Q: What does scalar-relativistic Hartree-Fock give for a two-atom system of uncharged Sn and La in free space (lowest state identified, atoms colliding head-on, vs. initial relative kinetic energy) (remark: not checked against measurements)?
A: The minimum approach distance at an energy of 1000 eV is 0.744 Å and the minimum approach distance at an energy of 3000 eV is 0.535 Å.

Q: What does HSE06-D3(BJ)//r2SCAN+rVV10 give for the reaction Ru(acac)2(CO)2 → Ru(acac)2(CO)* + CO (Ru(acac)2(CO)2 = bis(acetylacetonato)dicarbonylruthenium) at a full inhibitor layer of (dimethylamino)trimethylsilane (bound by SiMe3(NMe2) + H* → SiC3H9* + C2H7N; 0.7 per nm²) on methylated a-SiO2 representing SiOCH, with surface densities of 2.8 nm⁻² for Si-CH3 and 1.4 nm⁻² for OH (1.45 nm² supercell) (remark: not checked against measurements; one patch of a glass that a learned potential made; the slab may have a lower form)?
A: The transition-state energy relative to the separated reactants is 0.91 eV, the Ea from the adsorbed state is 2.00 eV, the increase in TS energy caused by the inhibitor, relative to the uninhibited surface, each at its best site is 0.41 eV, the reaction energy from the separated reactants to the adsorbed products is 0.91 eV and the reaction energy between isolated reactants and isolated products is 1.17 eV.

Q: What does transition-state theory on r2SCAN+rVV10 give for the reaction Ru(PhEt)(Et-chd) → Ru(PhEt)* + Et-chd* (Ru(PhEt)(Et-chd) = (1-ethyl-1,4-cyclohexadiene)(ethylbenzene)ruthenium) at a full inhibitor layer of butanal (bound by butanal → C4H7O* + ½ H2; 3.8 per nm²) on bare Ru(0001) (1.57 nm² cell, gas at 10 Pa) (remark: not checked against measurements; a surface atom is drawn up, over an unknown barrier; from a constrained structure, not a true saddle; its electronic state is in doubt; the inhibitors move aside, over an unknown barrier; with estimated vibrations)?
A: The log10(ν / s⁻¹) of the reaction out of the adsorbed state at 250 °C is 15.0 and the base-10 logarithm of the unimolecular rate constant from the adsorbed state in s⁻¹ at 250 °C is -36.9.

Q: What does hybrid DFT (HSE06) give for the lanthanum iridium boride LaIr4B4 (#86) (r2SCAN-optimized geometry)?
A: The average Fermi velocity is 4.49 ×10⁵ m/s.